Y₃Rh₃Ga₈ in Immm, r2SCAN-optimized geometry with lattice parameters a < b < c; LAK; areal ballistic conductance for transport normal to the (111) plane 0.387 ×10¹⁵ S/m²
AlF₃/W(110); RPBE//rev-vdW-DF2 (remark: the same calculation in rev-vdW-DF2 missed its lab check on binding energies); Gibbs adsorption energy within the harmonic approximation at 200 °C and 10 Pa -0.06 eV; Gibbs adsorption energy within the harmonic approximation at 300 °C and 10 Pa 0.19 eV; Gibbs adsorption energy within the harmonic approximation at 400 °C and 10 Pa 0.44 eV
AlCl₃ on Al-terminated γ-TiAl(110); rev-vdW-DF2 (remark: this method missed its lab check); adsorption energy E_ads (negative = bound) -2.00 eV; energy of formation from Al(s), HCl(g) and H₂(g) -5.01 eV
β-silicon nitride in P6₃/m, Si_N–Ge_Si complex, charge +3, Cs symmetry, atom: the defect's Si, with 4 N and 1 Si as neighbours; r2SCAN; largest principal self-force constant with all other atoms frozen 52.3 eV/Å²; on-site force constant along the intermediate principal axis (all other atoms fixed) 32.1 eV/Å²; on-site IFC (softest axis, other atoms fixed) 24.3 eV/Å²
iridium in Fm3̄m, complex of substitutional Ti_Ir with off-centre O_Ir, separated by 4.29 Å, their lattice sites by 4.72 Å, 1 host atom adjacent to both, 3 Ir around O, 108-site supercell; r2SCAN; change in relaxation volume upon pair formation 0.1 Å^3; greatest distance moved by a host atom 0.12 Å; Bader charge on Ti 1.58 e; nearest Ti–Ir separation 2.61 Å; Ti off-site displacement 0.01 Å; Bader charge on O -0.80 e
(101̄0)-oriented wurtzite ZnO with 4.5 HF/nm² adsorbed on a previously adsorbate-free surface, cell area 1.34 nm²; HSE06//r2SCAN+rVV10 (remark: a rebuilt layer, which a real surface needn't reach); ΔV_vac relative to the unmodified surface, referenced to the bulk-like potential in the slab interior 0.92 eV
amorphous In-Ga-Zn oxide (In:Ga:Zn = 1:1:4), Zn atom (neighbours O at 1.96, 1.97 and 2.08 Å; H at 1.65 Å; nearest metal Zn at 2.87 Å; 1.65 Å from the defect) at interstitial H (charge -1; as H on metal; nearest metals Zn at 1.7 Å, In at 2.0 Å, Zn at 2.4 Å, Zn at 3.1 Å and Ga at 3.3 Å); LAK on r2SCAN geometries (remark: such values missed their lab check; a learned potential made the glass; usually not the lowest form at this charge; the sign means little, as η is near 1); nuclear quadrupole coupling constant C_Q of ⁶⁷Zn 22.3 MHz; quadrupolar asymmetry 0.90
2×1-reconstructed silicon (100) surface with each dimer capped by one NH₂ and one H, every NH₂ at the same end along the row, reaction NH2* + aniline → NHPh* + NH3 (surface group's replacement), simulation cell of area 1.18 nm²; HSE06-D3(BJ)//r2SCAN+rVV10 with a ωB97M-V cluster correction (remark: not checked against measurements); energy change on reactant adsorption (adsorbed minus separated) -0.64 eV; reaction energy after byproduct desorption, relative to the separated reactants -0.27 eV; reaction energy ΔEr before product desorption, referenced to the separated reactants -0.64 eV; energy of desorption of the volatile reaction product 0.37 eV
NaCl-type yttrium monosulfide; RPBE (remark: not checked against measurements); SF, summed over both spins 29.9 Å⁻²; average carrier speed at the Fermi level 9.05 ×10⁵ m/s; DOS at EF 0.489 states/(eV atom)
initially clean amorphous InGaZnO₄ with 7.7 O atoms per nm² each replaced by 2 Cl, reaction O(surface) + Cl2(g) → 2 Cl(surface) + 1/2 O2(g), cell area 1.16 nm²; HSE06//r2SCAN+rVV10 (remark: not checked against measurements; a rebuilt layer, which a real surface needn't reach; one patch of a glass that a learned potential made); mean energy change of the reaction on going from zero to this coverage -1.04 eV
amorphous In-Ga oxide (In:Ga = 1:2), O atom (bonded to 2 In and 1 Ga; 2.50 Å from the defect) at an O vacancy holding one H (charge -1; as H on metal; the missing O was bonded to 2 In and 1 Ga; nearest metals Ga at 1.5 Å, In at 2.0 Å, In at 2.4 Å, Ga at 3.0 Å and Ga at 3.4 Å); LAK on r2SCAN geometries (remark: such values missed their lab check; a learned potential made the glass; metals trap two of the electrons, and in HSE06 such forms are almost never as stable as charge +1); C_Q(¹⁷O) 5.71 MHz
bare Pt(111) surface, reaction SiMe3* → SiMe2* + Me* (further dissociation; following SiMe3(NMe2) → SiMe3* + NMe2*; the grafted Si is bonded to one Pt of the surface), surface supercell of 1.07 nm²; r2SCAN+rVV10 (remark: its electronic state is in doubt; the initial surface has a lower form); zero-point vibrational contribution to the energy of reaction 0.00 eV
the gas-phase dissociative ionization e⁻ + MoBr → Mo⁺ + Br + 2 e⁻; B2GP-PLYP-D3(BJ)//ωB97X-D3(BJ) (remark: not checked against measurements; includes a large, rough spin-orbit shift); thermochemical onset at 0 K 10.29 eV
amorphous SiO2 with 4.1 F per nm², etch step (*O)SiF3 + ClF3(g) → *OClF2 + SiF4(g) (ClF3 breaking the last Si-O back bond; once the site has reacted with 1 HF), at the Si that starts bonded to F at 1.56, F at 1.57, F at 1.57 and O at 1.61 Å, whose 1.61 Å bond breaks, 1.45 nm² cell; HSE06-D3(BJ)//r2SCAN+rVV10 (remark: not checked against measurements; one patch of a glass that a learned potential made; one site of one small amorphous model; the surface is metastable, as it has a lower form); energy change on adsorption of the intact reactant (negative if bound) -0.16 eV; reaction energy E_rxn (separated reactants to separated products, best of the sites sampled) -0.55 eV
O₂_ads → 2 O_ads on Ru(0001) (C₂H₅ precoverage = 5.9 nm⁻²), A = 1.02 nm²; harmonic transition-state theory on optB88-vdW//rev-vdW-DF2 (remark: the same calculation in rev-vdW-DF2 missed its lab check on clean surfaces' barriers; any barrier to entering the layer is left out; no saddle was found on the path); log10 of the unblocked reaction probability per gas-surface encounter at 300 °C (no blocking by the layer) 0.0
stack of α-In2Se3-type Ga2Se3 (fourfold side up), α-In2Se3-type Ga2Se3 (fourfold side down) and α-In2Se3-type Ga2Se3 (fourfold side down) (bottom to top) in AcBbA BaAcB AbBcA stacking, stacking written from the bottom layer up, anion sites capitalized; rev-vdW-DF2 (remark: not checked against measurements; rough, as the gap is nearly or fully closed); vertical distance between the adjacent surface atomic planes of layers 1 and 2, counted from the bottom 3.253 Å; vertical distance between the adjacent surface atomic planes of layers 2 and 3, counted from the bottom 3.161 Å
atomic N adsorbed on clean Ge(100)-p(2×2) with buckled dimers, adsorbate surface density 0.78 × 10¹⁸ m⁻²; HSE06-D3//r2SCAN+rVV10 (remark: the same calculation in r2SCAN+rVV10 missed its lab check; the gap nearly closes, so it's sensitive to the cell and method; a bond of the surface opens); adsorption energy (negative if bound) -3.56 eV; Ead referenced to 0.5 N₂ 1.35 eV
SiBr₃CH₃(ads) on Si-terminated TiSi₂(111), C54 phase; optB88-vdW//rev-vdW-DF2 (remark: the same calculation in rev-vdW-DF2 missed its lab check); adsorption energy E_ads (negative = bound) -0.60 eV; formation energy w.r.t. CH₄(g) + SiH₄(g) + HBr(g) + H₂(g) -2.92 eV
amorphous HfO₂ with 6.7 × 10¹⁴ OH cm⁻² originally, after conversion of 1.7 × 10¹⁴ cm⁻² of them to Br, cell area 1.20 nm²; r2SCAN+rVV10 (remark: a rebuilt layer, which a real surface needn't reach; from a provisional projection; one patch of a glass that a learned potential made); mean Br-Hf ICOHP for added bromine bonded to 1 Hf -3.77 eV; mean bromine–hafnium bond order (ICOBI) for added bromine bound to 1 Hf 0.67
α-Al2O3 in R-3c, vacancy of Al next to interstitial H, charge -2, C1 symmetry, local vibrational mode: the highest of 3, mainly a stretch of O-H; HSE06 at r2SCAN's lattice; harmonic frequency 3472 1/cm
zinc-blende Si₀.₅Ge₀.₅, Geᵢ, an ordered alloy, charge +1, spin 1/2, about Cs symmetry, nucleus: Si with 4 Ge at 2.40 to 2.51 Å and 1 Si at 2.44 Å, 2.44 Å from the atom with the most spin, mean of 2 alike; DD-PBE0 on HSE06 geometries (remark: this charge is never the stable one; the isotropic part lacks core polarization); ²⁹Si a_iso -41.4 MHz; axial spin-dipolar term b of the ²⁹Si A-tensor (A∥ = a_iso + 2b) -2.01 MHz
gaseous Ru(CH3O)Cl3; ωB97M-V//ωB97X-D3(BJ) (remark: a ground state's spin is unsure); relative energy of the triplet state (singlet taken as zero) 21.7 kJ/mol; energy of the quintet relative to the singlet 30.2 kJ/mol
molybdenum in Im3̄m, freestanding 0.67-nm-thick (110)-oriented thin film, 3 atomic planes, ordered array of 7.1 H adatoms per nm² on the upper surface, at 300 K, current flow in the [11̄1̄] direction; r2SCAN (remark: not checked against measurements); width-normalized ballistic conductance at ΔEF = -0.2 eV 11.1 G₀/nm; width-normalized ballistic conductance at ΔEF = -0.1 eV 10.4 G₀/nm; width-normalized ballistic conductance at ΔEF = +0.1 eV 12.1 G₀/nm; width-normalized ballistic conductance at ΔEF = +0.2 eV 12.4 G₀/nm
clean Si0.75Ge0.25(001)-2×1, band of the scissor of SiH2 bonded to Si (mixed with the scissor of SiH2 bonded to two Si; one mode per cell) at the reacting site after the step Si2H6(g) → Si2H5* + H* (at the two atoms of one dimer (bare Si and bare Si)), 2.4 nm² cell; r2SCAN+rVV10 (remark: the product may have lower forms); fraction of the band's vibrational character from the assigned motion 73 %
8-formula-unit SrTiO₃ perovskite supercell with 4 Ca substituted for Sr, one quasi-random cell, (001) film at -2% biaxial strain, space group P42mc, pseudocubic axes a ≤ b, single domain at 0 K and fixed strain; PBEsol (remark: the same calculation in r2SCAN+rVV10 missed its lab check; the perovskite cell's tilts and polarity may come from its cation order; a very soft mode makes the permittivity uncertain normal to the film; for one orientation of the dopants; the cell is polar, so this may be a frozen ferroelectric's response; omits the quantum motion that keeps real SrTiO3 non-polar); mean static dielectric constant ε0 64.2; zero-frequency dielectric constant for E ⊥ film plane 34.2; static dielectric constant ε0 in the a direction 79.1; static εr along b 79.1; zero-frequency relative permittivity for E ∥ c 34.2
Si₃Ge (space group P-4m2) in which Al replaces 1.56% of the Ge atoms (1.9×10²⁰ cm⁻³), ordered alloy, neutral dopants in a periodic supercell, undoped r2SCAN lattice parameters, without SOC; TASK on r2SCAN geometries (remark: not checked against measurements); energy of the conduction valley at 0.33 of the way from Γ to Z relative to the band edge (undoped host) 0.254 eV; change on doping in the energy of the conduction valley at 0.33 of the way from Γ to Z relative to the band edge -0.007 eV
trimethyl(pyrrolidino)silane adsorbed on bare monoclinic WO3(001), coverage 0.92 per nm², intact; RPBE-D3//r2SCAN+rVV10 (remark: not checked against measurements; the gap nearly closes, so it's sensitive to the cell and method; at best metastable, as a reacted form is lower in r2SCAN+rVV10); adsorption energy (negative if bound) -1.32 eV
gas-phase ion-pair formation e⁻ + Si(OH)(OtBu)2 → Si(OtBu)2⁺ + OH⁻ + e⁻; PBE0-D3(BJ)//ωB97X-D3(BJ) (remark: not checked against measurements); thermochemical onset at 0 K 9.61 eV
Au₄Al in P2₁3, after r2SCAN structural relaxation; r2SCAN + Boltzmann transport with a constant relaxation time (remark: this method missed its lab check on Hall coefficients for a constant mean free path; the mean Hall coefficient's sign depends on the scattering that is assumed); weak-field ordinary Hall coefficient at 295 K -3.06 ×10⁻¹⁰ m³/C
Rh thermal ALD on Rh(111) with Rh(CH₂CHCH₂)(CO)₂ as the precursor and H₂ as the co-reactant, doses: 10 Pa for 2 s then 100 Pa for 10 s, with 5 s purges; a mean-field microkinetic model on r2SCAN+rVV10//rev-vdW-DF2 (worse than guessing on published processes) (remark: this model missed its lab check; the model has no sink for the precursor's carbon, so any that stays limits growth; the slab's lower magnetic state isn't used; unlimited, CVD-like growth from an endless supply of gas, with solid C favoured); net areal density of Rh atoms added per cycle at 300 °C 10 atoms/nm²; net areal density of Rh atoms added per cycle at 400 °C 220 atoms/nm²
CH₃N(C)CH₂CN(CH)CH₃/Ni(111); RPBE//rev-vdW-DF2 (remark: the same calculation in rev-vdW-DF2 missed its lab check); reaction energy to form it from the gases CH₄, NH₃ and H₂ 9.92 eV
splitting of Al(CH₃)₃Cl* into Al(CH₃)₂Cl* and CH₃* on the Al₃Ti(110) surface with aluminum as the outermost layer; harmonic transition-state theory on RPBE//rev-vdW-DF2; log10(kf/s⁻¹) at 200 °C 6.8; log10(kf/s⁻¹) at 300 °C 7.7; log10(kf/s⁻¹) at 400 °C 8.3